ωB97M-V/SMD//B3LYP-D4 with no outer waters run on [Mn(HO₂)₂(H₂O₂)(OH)(H₂O)₂] species in an aqueous medium, octahedral, quintet, ligand bound by 2 O and 1 OH, protonated at O ×3 and coordinated O; ligand, in any protonation state: peroxide finished: spin population on Mn = 3.90